DFT results

Q: What does RPBE ΔSCF on r2SCAN+rVV10 geometries give for a surface Ti atom (bonded to 5 N, and to Al of the adsorbate; 0.1 Å below the adsorbate-free surface's top heavy atom) beside the adsorbed product of the step AlMe3 → AlMe2* + Me* on bare TiN(100) (coverage 0.86 per nm²) (remark: its lab check passed, but had no case like this; the program warned about the relaxation's electronic state; its calibration, in a metal, may not carry over; the product may have lower forms)?
A: The EB(Ti 2p3/2) (EF = 0, calibrated to one experimental line) is 454.64 eV.

Task: estimate the PBEsol ΔSCF on r2SCAN+rVV10 geometries result for a surface Ti atom (bonded to 5 O, and to O of the adsorbate; 1.6 Å below the adsorbate-free surface's top heavy atom) beside the adsorbed product of the step O-Ti(C5Me5)(OMe)2* + H2O → O-Ti(C5Me5)(OH)(OMe)* + MeOH (earlier: Ti(C5Me5)(OMe)3 binds at O-H and loses OMe as MeOH) on hydroxylated anatase TiO2(001) surface (4.7 terminal OH/nm²) (adsorption density 0.78 nm⁻²) (remark: its lab check passed, but had no case like this; the real surface's full reconstruction is left out; its calibration, in a metal, may not carry over; the product may have lower forms; less sure, as electrons probably drifted into a level that the hole pulls down; less sure for a transition metal in a compound).
Answer: binding energy Eb of the titanium 2p3/2 level with respect to the vacuum level of the surface without adsorbates (calibrated to one measured line) 463.09 eV